{"formula": "(111) face of bare copper", "case": "ordered monolayer of the phosphonic acid C18H39O3P (R-PO(OH)2 → RPO3H* + ½ H2, R = octadecyl), 3.64 molecules/nm², 1 per cell", "xc": "rev-vdW-DF2", "remark": "this kind of calculation missed its lab check; such tilts were far too large", "tilt of the tails from the surface normal [degrees]": 52}